amorphous phase of InGaZnO₄ (270 K/ps quench), Ga atom (neighbours O at 1.82, 1.84 and 1.88 Å; nearest metal Zn at 3.00 Å; 1.6 Å from the defect) with the most spin in its sphere at an O vacancy (charge +1; the missing O was bonded to 1 Ga and 2 Zn; nearest metals Ga at 1.6 Å, Zn at 2.0 Å, Zn at 2.4 Å, Ga at 2.7 Å and Ga at 2.7 Å)
functional: HSE06 on r2SCAN geometries
remark: a learned potential made the glass; this form is never the stable one in HSE06
l = 0 component of the spin population in the atom's PAW augmentation sphere: 0.104 electrons
p contribution to the atom's net spin in its projector augmented-wave (PAW) sphere: 0.106 electrons
d-orbital spin population in the atom's PAW sphere: 0.011 electrons